{"compound": "Cs2GaReO6", "space_group": "P-1, no. 2", "method": "r²SCAN, of the electrons alone, at long wavelengths", "optical index n": 1.628, "birefringence magnitude": 0.056}
{"compound": "TlLaSe2", "space_group": "R-3m, no. 166", "method": "r²SCAN, of the electrons alone", "optical index n": 2.627, "birefringence magnitude": 0.022}
{"compound": "TiGeO4", "space_group": "I4_1md, no. 109", "method": "r²SCAN, of the electrons alone, at long wavelengths", "optical index n": 2.360, "birefringence magnitude": 0.135}
{"compound": "BaSnGe3O9", "space_group": "P-6c2, no. 188", "method": "r²SCAN, of the electrons alone, at long wavelengths", "optical index n": 1.741, "birefringence magnitude": 0.005}
{"compound": "lithium tetrahydroborate (LiBH4)", "space_group": "Cc, no. 9", "method": "r²SCAN, of the electrons alone, at long wavelengths", "optical index n": 1.583, "birefringence magnitude": 0.020}
{"compound": "PbAl2S4", "space_group": "Cccm, no. 66", "method": "r²SCAN, of the electrons alone, at long wavelengths", "optical index n": 2.437, "birefringence magnitude": 0.151}
{"compound": "Ruddlesden-Popper Sr2ZrO4", "method": "r²SCAN, of the electrons alone, at long wavelengths", "optical index n": 1.970, "birefringence magnitude": 0.025}
{"compound": "potassium tetrachloroplatinate(II) (K2PtCl4)", "space_group": "P4/mmm, no. 123", "experiment": "refractive index 1.683 (at 589 nm, in the basal plane)", "method": "r²SCAN, of the electrons alone", "optical index n": 1.632}
{"compound": "KAg2SbS4", "space_group": "I-42m, no. 121", "method": "r²SCAN, of the electrons alone", "optical index n": 2.431, "birefringence magnitude": 0.212}
{"compound": "Na5LuW4O16", "space_group": "C2/m, no. 12", "method": "LDA, of the electrons alone, at long wavelengths", "optical index n": 1.762, "birefringence magnitude": 0.119}
{"compound": "potassium stannate (K2SnO3)", "space_group": "Pnma, no. 62", "method": "r²SCAN, of the electrons alone, at long wavelengths", "optical index n": 1.714, "birefringence magnitude": 0.124}
{"compound": "KBaScF6", "space_group": "P3, no. 143", "method": "r²SCAN, of the electrons alone, at long wavelengths", "optical index n": 1.530, "birefringence magnitude": 0.025}
{"compound": "YB3O6", "space_group": "P63/m", "method": "r²SCAN, of the electrons alone, at long wavelengths", "optical index n": 1.509, "birefringence magnitude": 0.071}
{"compound": "2H-copper scandium oxide", "space_group": "P6_3/mmc, no. 194", "method": "r²SCAN, of the electrons alone", "optical index n": 2.346, "birefringence magnitude": 0.189}
{"compound": "Li3BeAsS", "space_group": "P4/nmm", "method": "r²SCAN, of the electrons alone, at long wavelengths", "optical index n": 2.421, "birefringence magnitude": 0.269}
{"compound": "alpha-Zn2V2O7", "space_group": "C2/c", "method": "r²SCAN, of the electrons alone, at long wavelengths", "optical index n": 2.037, "birefringence magnitude": 0.058}